Formula, Space group, Case, Method, Remark, Result
Hf₃TaC₄, "Pm-3m, No. 221", (1 0 0) surface, r2SCAN, -, adsorption energy of intact NH₃ (r²SCAN) -0.85 eV
Bi2TiO5, P21, (001) surface, r2SCAN, perhaps lowered by a distortion, E_surf 0.5 J m⁻²
MgB₂N₂, "R-3m, No. 166", -, r2SCAN+rVV10, -, average volume per atom 7 A^3/atom
CdBeF4, I41/amd, -, r2SCAN, -, computed band gap 5.9 eV